At the OFR2 level, W3SeS (space group No. 63) (remark: doubtful: it includes the strain energy of another functional's geometry) shows an energy of mixing ΔE_mix (reference states: W3S2 and W3Se2, both in space group I4/mmm) of 5.536 meV atom⁻¹.